First-principles data

DFT (LDA) run on YScAg2Ge2 (space group P3m1) finished: DOS near E_F (about ±0.2 eV) = 0.202 states/eV per atom
MS0 run on Mg2Sc6NO (space group Fm-3m) (remark: doubtful: the average over energy may be far from the value at the Fermi level itself, and can even change the other way) finished: DOS near E_F (about ±0.2 eV) = 0.439 states/eV per atom
DFT-HSE06 run on Ba2Cu2In (space group Immm), on the lattice of Ba2Ag2In finished: DOS near E_F (about ±0.2 eV) = 0.622 states/eV per atom
DFT (LDA) run on ZrHfSe2Te2 (space group P2/m) finished: DOS near E_F (about ±0.2 eV) = 0.169 states/eV per atom
DFT-PBEsol run on full-Heusler HfNi2Sn (space group Fm-3m) finished: DOS near E_F (about ±0.2 eV) = 0.527 states/eV per atom, average band velocity magnitude at E_F = 3.990 10⁵ m/s, unscreened plasma energy averaged over polarisation directions = 4.107 eV, ρ × λ (directional average) = 13.37 10⁻¹⁶ Ω m²
rVV10 run on SnPtS2Te2 (space group P2/m), -2.4% uniaxial strain along [100] (remark: doubtful: it relaxed to a cell whose proportions differ from the given one's by over 8%) finished: DOS near E_F (about ±0.2 eV) = 0.276 states/eV per atom, ΔE vs. the undeformed cell = 1.097 meV/atom, uniaxial stress σ (positive in tension) = -0.543 GPa
HSEsol+SOC run on Au3Cu2Sn (space group R32) finished: DOS near E_F (about ±0.2 eV) = 0.312 states/eV per atom
rVV10 run on HfSnS2Te2 (space group P3m1), +3% uniaxial strain along [11-20] finished: DOS near E_F (about ±0.2 eV) = 0.291 states/eV per atom, uniaxial stress σ (positive in tension) = 1.494 GPa
SCAN run on Zr2CrAu (space group Fm-3m) (remark: doubtful: a missing or small moment may come from starting with too little spin, or none) finished: DOS near E_F (about ±0.2 eV) = 0.970 states/eV per atom, average band velocity magnitude at E_F = 3.093 10⁵ m/s
DFT-PBEsol run on TaGa2Al3 (space group P-4m2), on the lattice of HfGa2Al3 finished: DOS near E_F (about ±0.2 eV) = 0.423 states/eV per atom
DFT-r2SCAN run on In2NAs (space group P-4m2), -0.8% biaxial strain in the (001) plane finished: DOS near E_F (about ±0.2 eV) = 0.169 states/eV per atom, average band velocity magnitude at E_F = 2.909 10⁵ m/s, ΔE vs. the undeformed cell = 0.944 meV/atom, mean biaxial stress (tension positive) = -0.790 GPa
r2SCAN+D3(BJ)+SOC run on CaGa3Al (space group I4mm), at 2 GPa finished: DOS near E_F (about ±0.2 eV) = 0.169 states/eV per atom
DFT-PBEsol run on ordered HgSi0.25Ge0.75 (space group Pmm2) finished: DOS near E_F (about ±0.2 eV) = 0.498 states/eV per atom
r2SCAN+rVV10 run on CdCo2O3 (space group P3m1) (remark: not the ground state) finished: DOS near E_F (about ±0.2 eV) = 0.493 states/eV per atom, spin polarisation near the Fermi level = -93.30 %, maximum local spin moment = 2.520 μ_B
AM05 run on Sc2AgCu (space group Cmcm) finished: DOS near E_F (about ±0.2 eV) = 0.770 states/eV per atom
DFT-r2SCAN run on HfSi4C5 (space group Cm) finished: DOS near E_F (about ±0.2 eV) = 0.245 states/eV per atom